Simulation summary

formula & space group & theory & remark & result \\
\hline
Bi$_2$Te$_2$Se & P2$_1$/m & r2SCAN+SOC & The undoped crystal's own electrons and holes change the coefficient by 10 μV/K or more up to 10¹⁹ per cm³ at 300 K, up to 10²⁰ at 600 K and up to 10²¹ at 900 K, and the second set's often at heavier doping and lower temperature too. Those values, of which some even have their sign reversed, hang on the gap, and on giving electrons and holes the same relaxation time. r2SCAN usually makes a gap too narrow. HSE06 gives these bands a gap of 0.17 eV & n$_i$ at room temperature 3.6e+18 cm⁻³; n$_i$ at 600 K 3.4e+19 cm⁻³; n$_i$ at 900 K 1e+20 cm⁻³ \\
Ba$_2$ZnAsN & P2$_1$/m & r2SCAN+SOC & The undoped crystal's own electrons and holes change the coefficient by 10 μV/K or more up to 10¹⁸ per cm³ at 900 K, and the second set's often at heavier doping and lower temperature too. Those values hang on the gap, and on giving electrons and holes the same relaxation time. r2SCAN usually makes a gap too narrow. HSE06 gives these bands a gap of 1.31 eV & n$_i$ at 600 K 2.6e+16 cm⁻³; n$_i$ at 900 K 8.1e+17 cm⁻³ \\
Sn4GeTe5 & I4 & r2SCAN+SOC & The undoped crystal's own electrons and holes change the coefficient by 10 μV/K or more up to 10¹⁹ per cm³ at 600 K and up to 10²⁰ at 900 K, and the second set's often at heavier doping and lower temperature too. Those values hang on the gap, and on giving electrons and holes the same relaxation time. r2SCAN usually makes a gap too narrow. HSE06 gives these bands a gap of 0.35 eV & n$_i$ at room temperature 6.2e+16 cm⁻³; n$_i$ at 600 K 2.6e+18 cm⁻³; n$_i$ at 900 K 1.5e+19 cm⁻³ \\
RhGa$_3$ & P4$_2$/mnm & r2SCAN+SOC & The undoped crystal's own electrons and holes change the coefficient by 10 μV/K or more up to 10²¹ per cm³ at 300 K, up to 10²¹ at 600 K and up to 10²¹ at 900 K, and the second set's often at heavier doping and lower temperature too. Those values, of which some even have their sign reversed, hang on the overlap, and on giving electrons and holes the same relaxation time. HSE06 gives these bands no gap & n$_i$ at room temperature 5.1e+20 cm⁻³; n$_i$ at 600 K 5.9e+20 cm⁻³; n$_i$ at 900 K 7.1e+20 cm⁻³ \\
BiCuS & P1 & r2SCAN+SOC & The undoped crystal's own electrons and holes change the coefficient by 10 μV/K or more up to 10²¹ per cm³ at 300 K, up to 10²¹ at 600 K and up to 10²¹ at 900 K, and the second set's often at heavier doping and lower temperature too. Those values, of which some even have their sign reversed, hang on the overlap, and on giving electrons and holes the same relaxation time. r2SCAN can close a real gap. HSE06 gives these bands no gap & n$_i$ at room temperature 3.9e+20 cm⁻³; n$_i$ at 600 K 4.6e+20 cm⁻³; n$_i$ at 900 K 5.7e+20 cm⁻³ \\
Na2Au & I4/mcm & r2SCAN+SOC & The undoped crystal's own electrons and holes change the coefficient by 10 μV/K or more up to 10²¹ per cm³ at 300 K, up to 10²¹ at 600 K and up to 10²¹ at 900 K, and the second set's often at heavier doping and lower temperature too. Those values, of which some even have their sign reversed, hang on the overlap, and on giving electrons and holes the same relaxation time. r2SCAN can close a real gap & n$_i$ at room temperature 2.9e+21 cm⁻³; n$_i$ at 600 K 2.9e+21 cm⁻³; n$_i$ at 900 K 2.9e+21 cm⁻³ \\
Ag3VS4 & Pmn21 & r2SCAN+SOC & The undoped crystal's own electrons and holes change the coefficient by 10 μV/K or more up to 10¹⁸ per cm³ at 600 K and up to 10¹⁹ at 900 K, and the second set's often at heavier doping and lower temperature too. Those values hang on the gap, and on giving electrons and holes the same relaxation time. r2SCAN usually makes a gap too narrow. HSE06 gives these bands a gap of 1.38 eV & n$_i$ at 600 K 1.2e+17 cm⁻³; n$_i$ at 900 K 3.5e+18 cm⁻³ \\
AgRhSe$_2$ & R$\bar{3}$m & HSE06+SOC & - & n$_i$ at 600 K 8.3e+16 cm⁻³; n$_i$ at 900 K 1.6e+18 cm⁻³ \\
Ag$_6$Te$_2$Se & C2/m & HSE06+SOC & - & n$_i$ at room temperature 5e+17 cm⁻³; n$_i$ at 600 K 3.8e+18 cm⁻³; n$_i$ at 900 K 1e+19 cm⁻³ \\
SnP$_4$ & P2$_1$/c & HSE06+SOC & - & n$_i$ at room temperature 1.1e+20 cm⁻³; n$_i$ at 600 K 1.7e+20 cm⁻³; n$_i$ at 900 K 2.5e+20 cm⁻³ \\
SrCaSn2Te4 & P2/m & r2SCAN+SOC & - & n$_i$ at 600 K 1.8e+14 cm⁻³; n$_i$ at 900 K 2.1e+16 cm⁻³ \\
ordered Mg$_{2.5}$Zn$_{0.5}$N$_2$ & Pmmn & r2SCAN+SOC & - & n$_i$ at 900 K 1.1e+16 cm⁻³ \\
ordered Cd$_{0.25}$Zn$_{0.75}$Se & P$\bar{4}$m2 & r2SCAN+SOC & - & n$_i$ at 900 K 2.3e+15 cm⁻³ \\
Rb$_2$PtTe$_2$ & Immm & r2SCAN+SOC & The undoped crystal's own electrons and holes change the coefficient by 10 μV/K or more up to 10¹⁹ per cm³ at 900 K, and the second set's often at heavier doping and lower temperature too. Those values hang on the gap, and on giving electrons and holes the same relaxation time. r2SCAN usually makes a gap too narrow. HSE06 gives these bands a gap of 1.57 eV & n$_i$ at 600 K 7.8e+15 cm⁻³; n$_i$ at 900 K 5.1e+17 cm⁻³ \\
Zn$_2$OSe & I$\bar{4}$2d & r2SCAN+SOC & The undoped crystal's own electrons and holes change the coefficient by 10 μV/K or more up to 10¹⁸ per cm³ at 900 K, and the second set's often at heavier doping and lower temperature too. Those values hang on the gap, and on giving electrons and holes the same relaxation time. r2SCAN usually makes a gap too narrow. HSE06 gives these bands a gap of 1.80 eV & n$_i$ at 900 K 6.4e+16 cm⁻³ \\
AuAsSe & Pca21 & r2SCAN+SOC & The undoped crystal's own electrons and holes change the coefficient by 10 μV/K or more up to 10¹⁹ per cm³ at 600 K and up to 10¹⁹ at 900 K, and the second set's often at heavier doping and lower temperature too. Those values, of which some even have their sign reversed, hang on the gap, and on giving electrons and holes the same relaxation time. r2SCAN usually makes a gap too narrow. HSE06 gives these bands a gap of 0.71 eV & n$_i$ at room temperature 3.8e+15 cm⁻³; n$_i$ at 600 K 9.1e+17 cm⁻³; n$_i$ at 900 K 7.7e+18 cm⁻³ \\